[r²SCAN molecular dynamics] Si(100)-(2×1) surface with all dimers doubly occupied by Cl (one per dimer atom), one impact of a neutral 35 eV Ar atom, incident along the normal, aimed at a point 0.1 Å from the highest Si atom, on a line that passes 0.75 Å from Cl 1.9 Å above the top and 0.10 Å from Si at the top, slab at 0 K, depths below the host's highest atom, negative above it (remark: one trajectory, not a mean): change in potential energy ΔU at t = 1 fs = -0.01 eV, change in potential energy ΔU at t = 6 fs = 0.08 eV, change in potential energy ΔU at t = 11 fs = 1.09 eV, change in potential energy ΔU at t = 16.2 fs = 6.71 eV, change in potential energy ΔU at t = 21.1 fs = 14.34 eV, change in potential energy ΔU at t = 22.6 fs = 14.46 eV